Calculated properties

1. beta-Si3N4 (P63/m), substitutional Re impurity at the Si site, overall spin moment 0 μB when the defect charge is -1, 1 μB when it is -2, metastable arrangement when it is -2: HSE06 (remark: one charge is never the lowest (negative U); such values missed their lab check) relaxation energy (charge -1, from the geometry of charge -2) 0.96 eV, Huang Rhys factor (charge -1, from the geometry of charge -2) 32, effective phonon energy (charge -1, along the -1/-2 configuration coordinate) 25 meV, relaxation energy (charge -2, from the geometry of charge -1) 0.76 eV, Huang Rhys factor (charge -2, from the geometry of charge -1) 27, effective phonon energy (charge -2, along the -1/-2 configuration coordinate) 22 meV
2. α-quartz SiO2 (P3221), Zn on Si's site, net spin 1 μB at charge +1 and 0 μB at charge 0, in a metastable form at charge +1: DD-r²SCAN (remark: it has rearranged away from the named sites; the same atoms are lower as another defect; such values missed their lab check) relaxation energy (charge +1, from the geometry of charge 0) 1.58 eV, relaxation energy (charge 0, from the geometry of charge +1) 2.01 eV
3. monoclinic HfO2, Ti interstitial, spin-polarized, total moment 1 μB at charge state +1 and 0 μB at charge state 0: HISS (remark: the spin is unsure; such values missed their lab check) relaxation energy (charge +1, from the geometry of charge 0) 0.97 eV, Huang Rhys factor (charge +1, from the geometry of charge 0) 29, effective phonon energy (charge +1, along the +1/0 configuration coordinate) 27 meV, relaxation energy (charge 0, from the geometry of charge +1) 0.82 eV, Huang Rhys factor (charge 0, from the geometry of charge +1) 24, effective phonon energy (charge 0, along the +1/0 configuration coordinate) 26 meV
4. c-Si, Ti on a lattice site, spin-polarized, total moment 0 μB at charge state 0 and 1 μB at charge state -1: HISS (remark: such values missed their lab check) relaxation energy (charge 0, from the geometry of charge -1) 0.04 eV, Huang Rhys factor (charge 0, from the geometry of charge -1) 1.4, effective phonon energy (charge 0, along the 0/-1 configuration coordinate) 29 meV, relaxation energy (charge -1, from the geometry of charge 0) 0.04 eV, Huang Rhys factor (charge -1, from the geometry of charge 0) 1.3, effective phonon energy (charge -1, along the 0/-1 configuration coordinate) 29 meV
5. 4H-SiC, Mg–vacancy complex (Mg_Si–V_C), hk configuration, Si(h) and C(k) sites, total magnetic moment 1 μ_B for q = +1 and 0 μ_B for q = 0: r²SCAN (remark: such values missed their lab check) relaxation energy (charge +1, from the geometry of charge 0) 0.22 eV, Huang Rhys factor (charge +1, from the geometry of charge 0) 3.3, effective phonon energy (charge +1, along the +1/0 configuration coordinate) 49 meV, relaxation energy (charge 0, from the geometry of charge +1) 0.32 eV, Huang Rhys factor (charge 0, from the geometry of charge +1) 4.6, effective phonon energy (charge 0, along the +1/0 configuration coordinate) 59 meV
6. alpha-Al2O3 (R-3c), Au interstitial, overall spin moment 0 μB when the defect charge is +3, 1 μB when it is +2, metastable arrangement when it is +2: HISS (remark: the same atoms are lower as another defect; such values missed their lab check) relaxation energy (charge +3, from the geometry of charge +2) 1.33 eV, relaxation energy (charge +2, from the geometry of charge +3) 2.80 eV
7. alpha-GaN, Si–vacancy complex (Si_Ga–V_N), overall spin moment 1 μB when the defect charge is +3, 0 μB when it is +2, metastable arrangement when it is +2: DD-r²SCAN (remark: one charge is never the lowest (negative U); the pair isn't bound at some charges; such values missed their lab check) relaxation energy (charge +3, from the geometry of charge +2) 0.93 eV, Huang Rhys factor (charge +3, from the geometry of charge +2) 37, effective phonon energy (charge +3, along the +3/+2 configuration coordinate) 22 meV, relaxation energy (charge +2, from the geometry of charge +3) 1.02 eV, Huang Rhys factor (charge +2, from the geometry of charge +3) 37, effective phonon energy (charge +2, along the +3/+2 configuration coordinate) 25 meV
8. monoclinic ZrO2 (P21/c), substitutional Re impurity at the Zr site, overall spin moment 2 μB when the defect charge is -1, 1 μB when it is -2, metastable arrangement when it is -1: HISS (remark: one charge is never the lowest (negative U); the spin is unsure; a lower electronic state was found; such values missed their lab check) relaxation energy (charge -1, from the geometry of charge -2) 1.31 eV, Huang Rhys factor (charge -1, from the geometry of charge -2) 42, effective phonon energy (charge -1, along the -1/-2 configuration coordinate) 27 meV, relaxation energy (charge -2, from the geometry of charge -1) 0.96 eV, Huang Rhys factor (charge -2, from the geometry of charge -1) 30, effective phonon energy (charge -2, along the -1/-2 configuration coordinate) 26 meV
9. monoclinic ZnGaInO4 (P2/m), substitutional N impurity at the O site, ordered cation arrangement, O site bonded to 2 Ga and 2 Zn at 1.99 Å on average, net magnetization 2 μB (q = +3), 1 μB (q = +2): HSE06 (remark: one charge is never the lowest (negative U); the spin is unsure; an unsure charge correction; such values missed their lab check) relaxation energy (charge +3, from the geometry of charge +2) 1.34 eV, Huang Rhys factor (charge +3, from the geometry of charge +2) 56, effective phonon energy (charge +3, along the +3/+2 configuration coordinate) 20 meV, relaxation energy (charge +2, from the geometry of charge +3) 1.60 eV, Huang Rhys factor (charge +2, from the geometry of charge +3) 61, effective phonon energy (charge +2, along the +3/+2 configuration coordinate) 23 meV
10. β-Ga2O3 (C2/m), substitutional Te impurity at the O site, O site with 3 Ga ligands, mean bond length 1.91 Å, net spin moment 1 μB when the charge is +5 and 0 μB when it is +4: HSE06 (remark: it has rearranged away from the named sites; one charge is never the lowest (negative U); the same atoms are lower as another defect; an unsure charge correction; such values missed their lab check) relaxation energy (charge +5, from the geometry of charge +4) 1.22 eV, Huang Rhys factor (charge +5, from the geometry of charge +4) 45, effective phonon energy (charge +5, along the +5/+4 configuration coordinate) 22 meV, relaxation energy (charge +4, from the geometry of charge +5) 1.30 eV, Huang Rhys factor (charge +4, from the geometry of charge +5) 51, effective phonon energy (charge +4, along the +5/+4 configuration coordinate) 21 meV